First-principles data

crystal	system	theory	result
second intermediate species in Si–N bond rupture via HF attack on Si(NH2)2(OH)-NHSiH3 (a molecular model of silicon nitride) in water	6 further explicit waters, etchant at 1 mol/L, associative path; at this point: adduct	ωB97M-V/SMD//B3LYP-D4	Wiberg bond index of the Si–N bond to the leaving group 0.76; q_IAO(central Si) 1.76 e; IAO atomic charge on the departing N atom -1.18 e
first-formed intermediate of the aqueous etch step in which H2O, with the help of NH3, breaks the Si-N bond of Si(OH)3-NHSi(OH)3 (a cluster representing silicon nitride)	3 further explicit waters, etchant at 1 mol/L, associative path; at this point: adduct	ωB97M-V/SMD//B3LYP-D4	Wiberg bond index of the Si–N bond to the leaving group 0.71; q_IAO(central Si) 1.82 e; IAO atomic charge on the departing N atom -1.21 e
first transition state (TS1) for breaking the Si-N bond of the Si3N4 model cluster Si(NH2)3-NH2 with H3PO4 in water	1 further explicit water, etchant at 1 mol/L, associative path; at this point: Si-O forms and H transfer	ωB97M-V/SMD//B3LYP-D4	Wiberg bond index of the Si–N bond to the leaving group 0.54; q_IAO(central Si) 1.79 e; IAO atomic charge on the departing N atom -0.78 e; forming-bond Si–O Wiberg index 0.04
transition state 4 for H3PO4-aided hydrolytic Si-N bond scission in SiF3-NHSiF3, a cluster model of SiN_x, in water	3 further explicit waters, etchant at 1 mol/L, associative path; at this point: H transfer	ωB97M-V/SMD//B3LYP-D4	Wiberg bond index of the Si–N bond to the leaving group 0.36; q_IAO(central Si) 1.95 e; IAO atomic charge on the departing N atom -0.99 e
first intermediate in the aqueous cleavage of the Si-N bond of Si(NH2)(OH)2-NHSiH3 (a cluster model of silicon nitride) by HF with HCl	3 further explicit waters, etchant at 1 mol/L, its parts already together, associative path; at this point: adduct	ωB97M-V/SMD//B3LYP-D4	Wiberg bond index of the Si–N bond to the leaving group 0.78; q_IAO(central Si) 1.85 e; IAO atomic charge on the departing N atom -1.19 e; Wiberg bond index of the newly formed Si–F bond 0.50
the fifth transition state in the aqueous cleavage of the Si-N bond of Si(NHSiH3)2(NH2)-NHSiH3 (a cluster model of silicon nitride) by water (helped by NH3)	3 further explicit waters, etchant at 1 mol/L, associative path; at this point: Si-N breaks	ωB97M-V/SMD//B3LYP-D4	Wiberg bond index of the Si–N bond to the leaving group 0.21; q_IAO(central Si) 1.72 e; IAO atomic charge on the departing N atom -0.97 e
the third transition state in the aqueous cleavage of the Si-N bond of SiF3-N(SiH3)2 (a cluster model of silicon nitride) by water	6 further explicit waters, in pure water, associative path; at this point: H transfer	ωB97M-V/SMD//B3LYP-D4	Wiberg bond index of the Si–N bond to the leaving group 0.58; q_IAO(central Si) 1.96 e; IAO atomic charge on the departing N atom -1.21 e